Ti6CSb2 (space group #189), neutral point defect V(Sb), 27 atoms per supercell, pure elements as reference / PET-OMat-S (machine-learned potential) / formation energy: 3.03 eV
Ta6S11Br (space group #157), mid pair / OFR2 / density of states within about 0.4 eV of the Fermi level: 0.532 states/eV per atom
Sc2Zr3Zn2(11-20) surface (space group #160), thickness t = 7.2 Å / HSE03 / calculated band gap: 0.00 eV
Hf4SiC2 (space group #63) / r2SCAN+SOC / density of states within about 0.4 eV of the Fermi level: 0.369 states/eV per atom
Rh4As4TeSe3 (space group R3) / PET-OMAD-S (machine-learned potential) / bulk modulus: 135 GPa
Ta3C2 (space group #166) / PBEsol / density of states within about 0.4 eV of the Fermi level: 0.333 states/eV per atom
IrRhZnSn(110) surface (space group #216), thickness t = 8.8 Å / r2SCAN / density of states within about 0.2 eV of the Fermi level: 0.541 states/eV per atom
MnNiS4, sheet / r2SCAN / ionization energy: 5.95 eV
Ca2Cu2Sn (space group #15) / HISS / density of states within about 0.2 eV of the Fermi level: 0.186 states/eV per atom
TiMo2Ge6 (space group #21) / r2SCAN+rVV10 / density of states within about 0.4 eV of the Fermi level: 0.366 states/eV per atom
Ba2CuO3 (space group Immm), (100) surface, 5.6 Å film / MS-PBEl (remark: doubtful: it includes the strain energy of another functional's geometry) / surface energy: 1.20 J/m2
ReSSe (space group I-4m2), neutral H interstitial, 24-atom cell / HSE06 (remark: doubtful) / net spin moment of the cell: 0.250 μB / largest spin moment on one atom: 0.104 μB
Ti2InN (space group P63/mmc) / SOGGA11 / density of states within about 0.4 eV of the Fermi level: 0.599 states/eV per atom
SrAlSi2 (space group #164), neutral point defect V(Sr), 32 atoms per supercell / HSE06 / density of states within about 0.4 eV of the Fermi level: 0.182 states/eV per atom
W2Mo3S9Se (space group Cm), sheet, 1 layer / HSE06+D3(BJ) / calculated smallest direct gap: 2.167 eV / hole mass (harmonic mean over directions): 0.438 m_e
ZrTi2Sn2S10 (space group #156), point defect Br(S) (site 6 of 10), 1/30 substitution / LDA (remark: doubtful: it includes the strain energy of another functional's geometry) / substitution energy: -0.09 eV
AlB2-type vanadium diboride (space group #191), point defect W(V), 1/8 substitution / r2SCAN / lattice constant a: 2.998 Å / lattice constant c: 3.040 Å / mean distance from the doped site to its 12 nearest neighbours: 2.330 Å / change in volume per atom: 1.750 %
HfGe2Si3N8 (space group R-3m), neutral N interstitial, 28-atom cell / B3LYP / calculated widest gap near the Fermi level: 1.577 eV / calculated gap between filled and empty levels: 1.577 eV / net spin moment of the cell: 0.999 μB / largest spin moment on one atom: 0.410 μB
ZrTiCu2Si4 (space group #99), neutral point defect V(Si) (next to 4 Si, 2 Ti and 2 Zr), 32 atoms per supercell, pure elements as reference / MS-B86bl (remark: doubtful: it includes the strain energy of another functional's geometry) / formation energy: 2.11 eV
MnPdO4, 2D slab / HSEsol / electron affinity: 6.23 eV
Ru3PtNi2(100) surface (space group #51), thickness t = 5.6 Å / SOGGA / work function: 4.95 eV
MgCdSi2P4 (space group I-4) / PBEsol / calculated widest gap near the Fermi level: 1.326 eV / calculated gap between filled and empty levels: 1.326 eV
YScMn2CSi2 (space group Cm), (010) surface, 3.7 Å film / HSE06 (remark: doubtful: it includes the strain energy of another functional's geometry) / surface energy: 1.49 J/m2
Hf2CN (space group #141), point defect P(N), 1/8 substitution / r2SCAN+D3(BJ) / density of states within about 0.4 eV of the Fermi level: 0.214 states/eV per atom
GeBiTe3 (space group #162), 2D slab, thickness of 2 layers / LDA / hole mass (harmonic mean over directions): 0.509 m_e
TiCoSi (space group #11) / PBEsol / elastic Debye temperature: 514.5 K
Mg3Hf2TiN6(100) surface (space group #12), thickness t = 19.8 Å / HSEsol (remark: doubtful: it includes the strain energy of another functional's geometry) / surface energy: 1.29 J/m2
InGa7P2As6 (space group #35) / DD-r2SCANH / calculated widest gap near the Fermi level: 1.475 eV / calculated gap between filled and empty levels: 1.475 eV
Ti2TaSiGe5 (space group #5) / HSE06 / formation energy: -0.42 eV/atom
Sr2NiPt5Ga8 (space group #74), distant pair / HISS / density of states within about 0.4 eV of the Fermi level: 0.303 states/eV per atom
ZnVO3 (space group Cmcm) / PET-OMat-S (machine-learned potential) / bulk modulus: 118 GPa
Ni5Zn2As(100) surface (space group #139), thickness t = 9.0 Å / HSE06 / work function: 4.56 eV